Computed values

Bi2Te3-type In2Te3 (R-3m) | r²SCAN | density of states within about 0.2 eV of the Fermi level 0.232 states/eV per atom
tetragonal IrV, +1% biaxial (100) strain at constant perpendicular cell length | r²SCAN | lowest optical phonon at the zone centre (negative if imaginary) 164.6 cm⁻¹
trigonal LiS2Sc (P-3m1) | PBEsol | formation energy -1.81 eV per atom
Ti3PtN (Pmmm) | r2SCAN+SOC | formation energy -1.20 eV per atom